rev-vdW-DF2//r2SCAN+rVV10 predicts that the reaction Cl(surface) + HF(g) → F(surface) + HCl(g) on Si(111):Cl, one Cl on each top Si atom, after substituting F for 5.2 Cl per nm² (1.15 nm² cell) (remark: r2SCAN+rVV10 missed its lab check on metals) has a coverage-averaged reaction energy, 0 → this coverage of -0.13 eV and a coverage-averaged reaction energy, 2.6 nm⁻² → this coverage of -0.12 eV. PBE0-D3(BJ)/SMD//B3LYP-D4 predicts that the aqueous cleavage of the Si-C bond of Si(OH)3-CH2CH2SiH3 (a cluster model of SiC or SiCO) by acid hydrolysis with H3O⁺ (3 further explicit waters, etchant at 1 mol/L, dissociative path) (remark: this method missed its lab check; probably too high, as the hydronium must stay beside the bond) has a Gibbs free energy barrier at 25 °C (largest rise from the reactants or any preceding minimum) of 181.5 kJ/mol and a log10(k_Eyring/s⁻¹) per bond at 25 °C with 1 mol/L etchant of -19.0. r2SCAN+rVV10 predicts that Si adsorbed on free-standing single-layer 2H-WS2 (remark: such values missed their lab check) has a (2+/+) thermodynamic transition level above the valence band edge of -0.02 eV, a (2+/+) thermodynamic transition level below the conduction band edge of 2.00 eV, a Fermi-level position of the +2/+1 charge-state transition, with the vacuum level as zero of -5.97 eV, a (+/0) thermodynamic transition level above the valence band edge of 0.74 eV, a (+/0) thermodynamic transition level below the conduction band edge of 1.23 eV and a Fermi-level position of the +1/0 charge-state transition, with the vacuum level as zero of -5.21 eV. transition-state theory on optB88-vdW//r2SCAN+rVV10 gives (dimethylamino)dimethyl(3,3,3-trifluoropropyl)silane adsorbed on amorphous SiO2 with 4.1 OH/nm² (1.45 nm² cell, gas at 10 Pa) (remark: not checked against measurements; one patch of a glass that a learned potential made; the slab has a lower form) a log10(θ) at adsorption-desorption equilibrium for the intact molecule, 250 °C, reactions ignored of -2.6. RPBE//rev-vdW-DF2 gives the (201) surface of iridium monosilicide (space group #62) (outer planes as cut: Si/Si/Ir/IrSi at depths of 0.0/0.4/0.7/0.9 Å, axes: 5.6 × 3.3 × 6.3 Å) (remark: not checked against measurements) a surface energy γ (at mid-range chemical potentials) of 2.20 J m-2. PBE0-D3(BJ)//ωB97X-D3(BJ) predicts that the reaction HfCl3Br(g) + e⁻ → HfCl3⁺(g) + Br⁻(g) + e⁻ (remark: not checked against measurements) has a thermochemical threshold at 0 K of 9.00 eV. ωB97M-V/SMD//B3LYP-D4 predicts that the fourth transition state in the aqueous cleavage of the Ge-Sn bond of GeF3-SnH3 (a cluster model of GeSn) by HF (3 further explicit waters, etchant at 1 mol/L, associative path; at this point: H transfer) has an IAO-derived charge of the germanium center of 1.95 e and an IAO atomic charge on the departing Sn atom of -0.07 e. r2SCAN with semicore states predicts that an O atom (bonded to 1 In, 1 Ga and 1 Zn at 1.81 to 2.05 Å) in amorphous In-Ga-Zn oxide (In:Ga:Zn = 3:1:1) (defect-free, quenched sample 2) (remark: such values missed their lab check; a learned potential made the glass) has an electric quadrupole coupling constant C_Q of the O-17 nucleus of 4.04 MHz. transition-state theory on optB88-vdW//r2SCAN+rVV10 gives the reaction Ge-H* + GeH4 → Ge-GeH3* + H2 on Si0.5Ge0.5(100)-(2×1), with one H on each dimer atom (1.22 nm² cell, gas at 10 Pa) (remark: r2SCAN+rVV10 missed its lab check on sticking probabilities; one random arrangement of the alloy) an activation energy for reaction out of the adsorbed state from the Arrhenius equation at 250 °C of 1.80 eV, a log10 of the forward rate constant from the adsorbed state (s⁻¹) at 250 °C of -5.1, a log10(k_rev/s⁻¹) at 250 °C of -12.1 and a log10 of the reaction probability at 250 °C of -17.5. transition-state theory with Eckart tunneling on ωB97M-V//ωB97X-D3(BJ) gives the gas-phase reaction Al(CH3CH(CH3)O)(CH3)2 + cyclo[OSiH2OSiH2] → Al(OSiH2OSiH2CH3)(CH3CH(CH3)O)(CH3) (second reactant: a molecular model of a siloxane ring of two Si; surface modeled: silica) (remark: not checked against measurements; overstated, as the saddle lies below the reactants) a log10 k_HPL at 100 °C (k in cm³/molecule/s) of -10.2, a log10 k_HPL at 200 °C (k in cm³/molecule/s) of -11.4, a log10 k_HPL at 300 °C (k in cm³/molecule/s) of -12.2 and a log10 k_HPL at 400 °C (k in cm³/molecule/s) of -12.8. dielectric-dependent range-separated hybrid r2SCAN gives Mo_Se in free-standing monolayer 2H-MoSe2 (remark: such values missed their lab check) a (+/0) thermodynamic transition level above the valence band edge of 0.72 eV, a (+/0) thermodynamic transition level below the conduction band edge of 1.72 eV, a Fermi-level position of the +1/0 charge-state transition, with the vacuum level as zero of -5.27 eV, a (0/−) thermodynamic transition level above the valence band edge of 1.63 eV, a (0/−) thermodynamic transition level below the conduction band edge of 0.80 eV and a Fermi-level position of the 0/-1 charge-state transition, with the vacuum level as zero of -4.35 eV. B3LYP-D4/C-PCM gives the intermediate in the aqueous cleavage of the Al-N bond of [Al(OH)3-NH2]⁻ (a cluster model of AlN in an alkali) by H2O2 (keeping its O-O bond) (3 further explicit waters, etchant at 1 mol/L, a path on which the metal first binds the new group; at this point: with the bond whole and a new group other than water on the metal) an interatomic distance r(Al-N) for the bond to the departing group of 2.067 Å. PBEsol (partly with r2SCAN force constants) + T-matrix and Boltzmann transport gives the Cl interstitial (Cl_{i}) in aluminium nitride (charge +1, no free-carrier scattering, 1e20 defects/cm³, averaged over directions) (remark: the same calculation in r2SCAN missed its lab check on dopants that give free carriers; the defect's scattering is probably a little low) a 300 K lattice thermal conductivity with phonon MFPs boundary-limited to 20 nm of 25.4 W/mK, a 300 K lattice thermal conductivity with phonon MFPs boundary-limited to 100 nm of 48.6 W/mK and a 300 K lattice thermal conductivity with phonon MFPs boundary-limited to 1000 nm of 78.1 W/mK. r²SCAN predicts that a vacancy on the O sublattice (V_{O}) in o-hafnium dioxide (space group #29) (on the O site with 4 Hf neighbours at a mean 2.18 Å, net spin 1 μB at charge -1 and 0 μB at charge -2) (remark: such values missed their lab check) has a Franck–Condon energy EFC in final charge state -1, from the ground-state geometry of initial charge state -2 of 0.73 eV, an electron–phonon coupling strength (Huang–Rhys factor) in charge state -1, from the geometry of charge state -2 of 22, an effective vibrational energy ħΩ of the charge -1 state along the -1/-2 configuration coordinate of 24 meV, a Franck–Condon energy EFC in final charge state -2, from the ground-state geometry of initial charge state -1 of 0.62 eV, an electron–phonon coupling strength (Huang–Rhys factor) in charge state -2, from the geometry of charge state -1 of 17 and an effective vibrational energy ħΩ of the charge -2 state along the -1/-2 configuration coordinate of 23 meV. PBEsol gives zirconium(I) bromide (space group #166) (r2SCAN structure) (remark: without dispersion, so weakly bound layers or chains may lie too far apart; its Fermi surface is small, so slight doping could change this greatly; it has a gap, or nearly one, in some functional, so may be no metal) a vF (Fermi-surface average) of 1.77 ×10⁵ m/s. LAK with a full core hole on r2SCAN geometries predicts that an O atom (of a hydroxyl; neighbours Ga at 1.89 Å (which has 4 O), Zn at 2.04 Å (5 O); H at 1.005 Å; 1.0 Å from the defect) at interstitial H (charge +1; as a hydroxyl; nearest metals Zn at 2.3 Å, Ga at 2.4 Å, Zn at 2.9 Å, Zn at 3.0 Å and In at 3.0 Å) in amorphous indium gallium zinc oxide with an atomic ratio of In:Ga:Zn = 2:1:1 (remark: such values missed their lab check; a learned potential made the glass; the structure isn't a minimum in HSE06) has a shift in the O K-edge absorption threshold with respect to the same atom without the defect of 1.55 eV and a centre-of-gravity shift of the O K-edge absorption spectrum with respect to the same atom in the defect-free cell of 1.17 eV. r2SCAN+rVV10 predicts that polar orthorhombic HfO2 (space group Pca2_1) with 3.12% of the cations replaced by La and 1.56% of the anions replaced by F (stress-free, one quasi-random Hf31LaO63F cell, lowest unconstrained path found for polarization reversal in 32 formula units) has a transition-state volume per cation of 33.30 Å3 and a calculated Eg (at the transition state) of 4.92 eV. r2SCAN on HSE06 geometries gives a Cl–vacancy defect pair (Cl_{C}–V_{Si}) in 4H-carborundum (4H polytype, charge +2, spin 3/2, on the hexagonal site of Si and the quasi-cubic site of C, about Cs symmetry, nucleus: Si with 4 C at 1.84 to 1.89 Å, 1.84 Å from the atom with the most spin, mean of 4 alike) (remark: a state with opposed spins is lower; the ground state is unsure) a Voronoi spin population of the atom of 0.006 electrons. HSE06 predicts that Ge-substituted ZrO2 (monoclinic, P21/c) with a Ge cation fraction of 25% (stress-free, one quasi-random Zr24Ge8O64 cell) (remark: not checked against measurements; the monoclinic phase is strongly distorted) has a min(apc, bpc, cpc) of 5.025 Å, a bpc (apc ≤ bpc ≤ cpc) of 5.038 Å and a pseudocubic long-axis length of 5.386 Å. LAK on r2SCAN geometries predicts that a Zn atom (bonded to 5 O; to 6 O without the defect; 2.47 Å from the defect) at interstitial H (charge +1; as a hydroxyl; nearest metals Ga at 2.4 Å, In at 2.4 Å, Zn at 2.5 Å, Ga at 2.6 Å and Ga at 2.9 Å) in amorphous indium gallium zinc oxide with an atomic ratio of In:Ga:Zn = 2:3:1 (remark: such values missed their lab check; a learned potential made the glass) has a ⁶⁷Zn quadrupole coupling constant (C_Q) of -19.0 MHz. r²SCAN predicts that a vacancy of O next to interstitial H in alpha-Al2O3 (space group R-3c) (charge -1, atom: O with 3 Al at 1.79 to 1.89 Å, 3.9 Å from the defect) has a net Bader charge on O in the ground state of -1.65 e and a Δq_Bader(O) relative to the pristine bulk of 0.02 e. rev-vdW-DF2 gives the reaction CoH(PF3)* → Co(PF3)* + H* on Co/Si-terminated CoSi(100) (remark: this method puts whole depositions too far uphill) a ΔE_rxn (species adsorbed separately) of 0.43 eV. harmonic transition-state theory on optB88-vdW//rev-vdW-DF2 gives the reaction Co(CH3C(O)CHC(CH2)O)(acac)* → Co(acac)* + CH3C(O)CHC(CH2)O* on Si-terminated CoSi2(111) (acac: acetylacetonate) (remark: the same calculation in rev-vdW-DF2 missed its lab check on barriers; the barrier may be too low, as DFT didn't follow the whole path; the barrier may be far too high, as the path may not begin at the reactant's lowest pose) a log10(k1/s⁻¹), forward step, T = 200 °C of 9.9, a log10(k1/s⁻¹), forward step, T = 300 °C of 10.4, a log10(k1/s⁻¹), forward step, T = 400 °C of 10.8 and a log10 of the reverse rate constant in s⁻¹ at 300 °C, per site at unit coverages of 5.2. ωB97X-D3(BJ) gives the TS for gas-phase activation of NH3 by MoI4 via oxidative addition to form MoH(NH2)I4 (triplet path) a distance between the N and H atoms of the bond being broken of 1.83 Å, a breaking-bond N-H MBO of 0.11, a forming Mo–N bond length of 2.10 Å, a Mayer bond index for the forming Mo-N bond of 0.64, a forming Mo–H bond length of 1.66 Å and a Mayer bond index for the forming Mo-H bond of 0.75. ωB97M-V//ωB97X-D3(BJ) predicts that the gas-phase ion-pair formation e⁻ + AlCl2(Me-amd) → AlCl2⁻ + Me-amd⁺ (rearranged) + e⁻ (Me-amd: N,N'-dimethylacetamidinato) (remark: not checked against measurements) has a thermochemical threshold at 0 K of 11.13 eV. r2SCAN ΔSCF on r2SCAN+rVV10 geometries predicts that an N atom (in C2H6N; bonded to 2 C, and to Ti of the surface) of the adsorbed product of the step SiMe3(NMe2) → SiMe3* + NMe2* on clean TiN(100) (coverage 0.86 per nm²) (remark: not checked against measurements; the product may have lower forms; the hole is probably overscreened in this small cell) has a shift in nitrogen 1s binding energy, after adding the work function of the surface without adsorbate, from that of N bonded to 2 C and one Si in N,N-dimethyltrimethylsilylamine vapour of -3.04 eV and a final-state component of the N 1s CLS vs N bonded to 2 C and Si in Me3SiNMe2(g), with the adsorbate-free surface work function Φ added of -2.63 eV. ωB97X-D3(BJ) gives gaseous Zr(OiPr)4⁻ (doublet, anion of: tetraisopropoxozirconium) (remark: the ion is at best metastable) a zero-point vibrational energy (ZPVE) of 10.626 eV. ωB97X-D3(BJ) gives the gas-phase reaction Mo(MeCp)(CO)2(NO) + Si(OH)(NH2)3 → Mo(OSi(NH2)3)(CO)2(NO) + MeCpH (second reactant: a molecular model of a silanol on nitride; surface modeled: silicon nitride; MeCpH: 1-methylcyclopentadiene) (remark: another of the model's groups binds in the highest saddle, which may lie too low) an entropy of the singlet transition state relative to the separated reactants at 298 K and 1 bar of -216.7 J/(mol K) and a ZPE contribution to ΔH‡ relative to the separated reactants on the singlet surface of -6.2 kJ/mol. DD-PBE0 on HSE06 geometries predicts that a vacancy on the Ti sublattice (V_{Ti}) in rutile (titanium(IV) oxide) (charge -3, spin 1/2, about C1 symmetry, nucleus: Ti with 6 O at 1.75 to 2.14 Å, 1.98 Å from the atom with the most spin) (remark: this charge is never the stable one; the sign means little, as η is near 1) has an e²qQ/h of ⁴⁷Ti of 20.9 MHz. ωB97X-D3(BJ) predicts that an intermediate of the gas-phase ligand exchange Cu(acac)2 + AlH3 → CuH(acac) + AlH2(acac) (doublet, with both the old and the new bonds; acac: acetylacetonate) has a S_rel (298 K, 1 bar, separated reactants as zero) of -143.0 J/(mol K), a Cu–Al distance for the extra bond between the two reactants of 2.68 Å, a Mayer bond order of the additional Cu–Al bond between the two reactants of 0.27, a Hirshfeld charge of the first reactant fragment of 0.19 e and a summed atomic spin populations Σρ_spin of the reactant 1 fragment of 0.89. LAK with a full core hole on r2SCAN geometries gives an O atom (neighbours Ga at 1.87 Å (which has 5 O), Zn at 1.96 Å (4 O), In at 2.10 Å (5 O)) in reduced-density amorphous InGaZnO4 (ρ = 5.24 g cm⁻³) (defect-free, quenched sample 4, 1 eV broadening, energy scale calibrated to ZnO's measured peak) (remark: such values missed their lab check; a learned potential made the glass) an O K-edge onset energy (σ = 0.25 Mb) of 531.62 eV, a normalized first moment of the O K-edge XAS spectrum over 528–548 eV of 538.58 eV, an O K-edge XAS peak position (1st of 3 peaks) of 534.3 eV, a photon energy of O K-edge absorption peak 2 of 3 of 538.7 eV and an oxygen K-edge NEXAFS peak position (3rd peak out of 3) of 543.2 eV. r2SCAN + harmonic transition-state theory predicts that Br_{i} diffusion in elemental ruthenium (space group #194) (in the fastest direction, within the (001) plane, under 1 bar each of HBr and H2, as if the solution stayed dilute and no compound formed) (remark: not checked against measurements; the small cell strains the interstitial, raising its energy; the small cell strains the saddle, raising its energy) has a log10 permeability in atoms/(m·s) at 100 °C of -127.8, a log10 permeability in atoms/(m·s) at 400 °C of -63.4 and a log10 permeability in atoms/(m·s) at 800 °C of -33.5.